First-principles data

crystal  space group  case  functional  result
Tl3Ga5C6  Pm  -  DFT-r2SCAN  DOS near E$_F$ (about ±0.4 eV) 0.144 states/eV per atom
HfZr2VN4  Cm  -0.75% uniaxial strain along [100]  DFT-HSE06  DOS near E$_F$ (about ±0.4 eV) 0.189 states/eV per atom; largest single-site spin moment (m$_{max}$) 1.875 μB
copper cadmium germanium sulfide  Ama2  -  DFT-r2SCAN  DOS near E$_F$ (about ±0.4 eV) 0.374 states/eV per atom
Fe-Pt-Pd compound Fe$_5$Pt$_6$Pd  Cmmm  no spin  DFT-PBEsol  DOS near E$_F$ (about ±0.4 eV) 1.868 states/eV per atom
Bi2Ir2O7  Fd-3m  +1.6% uniaxial strain along [111], other dimensions held  DFT-PBEsol  DOS near E$_F$ (about ±0.4 eV) 0.348 states/eV per atom; energy relative to the unstrained structure 2.850 meV/atom; longitudinal stress in uniaxial tension (+) or compression (−) 4.997 GPa
Re$_3$VS$_4$Te$_4$  R3m  on the lattice of Re3SnS4Te4  DFT-PBEsol  DOS near E$_F$ (about ±0.4 eV) 0.282 states/eV per atom
GaBiSe$_2$ (gallium bismuth selenide)  P$\bar{1}$  on the lattice of GaBiS2  BEEF-vdW  DOS near E$_F$ (about ±0.4 eV) 0.135 states/eV per atom
ζ-FeZn$_{13}$  -  -1.2% biaxial strain in the (001) plane  DFT-PBEsol  DOS near E$_F$ (about ±0.4 eV) 0.288 states/eV per atom; mean in-plane normal stress in the tension-positive convention -2.366 GPa